DFT results

- 4H-silicon carbide, C-site La (La(C)), 4H polytype, hexagonal (h) C site, charge +3, La relaxed off the site, no free-carrier scattering, 1e20 defects/cm³: PBEsol (partly with r2SCAN force constants) + T-matrix and Boltzmann transport (remark: the same calculation in r2SCAN missed its lab check on dopants that give free carriers; the defect's scattering is probably a little low; from a small supercell, whose images affect the defect strongly) κ_lat perpendicular to c at 300 K 94.3 W m⁻¹ K⁻¹, lattice thermal conductivity along the c axis at 300 K 85.0 W m⁻¹ K⁻¹